DFT results

- ZrS<sub>2</sub>, freestanding sheet: optB88-vdW electron affinity χ 5.6 eV
- GeBi<sub>2</sub>Te<sub>4</sub>, freestanding sheet: DFT (PBE) electron affinity χ 4.2 eV
- GeNBr, freestanding sheet: DFT (PBE) electron affinity χ 5.0 eV
- MnBiSbTe<sub>4</sub>, freestanding sheet, +1.2% biaxial strain in its plane: PBE+U electron affinity χ 4.2 eV